Compound & Symmetry & System & Method & Remark & Highest phonon wavenumber at q = 0 (without LO–TO splitting) [cm-1] \\
\hline
tau-MnAl & - & uniaxial strain ε = +1% along [100] & BEEF-vdW & without LO-TO splitting & 330 \\
Al3 Pt1 Rh1 Ru1 & No. 38 & (001) plane strained biaxially by +1.5% & PET-OMAD-S (machine-learned potential) & without LO-TO splitting & 348 \\